DFT results

When Al2O3: α-Al2O3 with 1 Mg and 2 H added, and 1 Al removed, in charge state +1, structure ad2bae is calculated with PBEsol, the E_rel (start = 0) is -0.33 eV. We ran r²SCAN+rVV10 on Bi1 La2 Rh3 (10-11) [R-3m] (same facet, different termination) and found that its surface energy is 1.21 J/m². When ZnTe (dopant: P, doping density: 10^19.23/cm³, growth: 1000 °C at anion share 0.23) is calculated with HSE (33% exact exchange) defect energies in mass action, the log10 p (cm^-3) is 19.22 and the dopant chemical potential relative to saturation is -0.216 eV. We ran r²SCAN on Al1 Pt2 Zr1 [Fm-3m] and found that its mean atomic volume is 16.8 Å³/atom. When Cs1 K1 S2 [P6_3/mmc] is calculated with HSE, the calculated electronic band gap is 2.48 eV. When Lu1 Na1 O2 [C2/m] is calculated with a learned potential, harmonic, on a structure that the potential relaxed and DFT didn't, the minimum optical mode frequency at Γ from a machine-learning force field (MLFF, imaginary modes negative) is 77 cm-1, the highest Γ-point phonon frequency without LO-TO splitting (machine-learning potential) is 601 cm-1, the minimum phonon frequency over cell-doubling q-points with a machine-learned interatomic potential (negative values denote imaginary frequencies) is 45 cm-1, the frequency of the most unstable phonon mode with a machine-learned interatomic potential (negative, or 0 if all modes are stable) is 0 cm-1, the MLIP maximum phonon frequency is 603 cm-1 and the average vibrational frequency calculated with a machine-learned force field is 293 cm-1. We ran PBEsol on C: diamond with 3 C removed, in charge state −1, structure 2f18ed and found that its E_rel (start = 0) is -1.66 eV. We ran RPBE on Cu3Au/Ir(111) at +1.5% strain, 400 °C and found that its energy of the most favorable exchange with the second layer is 1.19 eV and its ΔE_ads(CO) is -0.625 eV.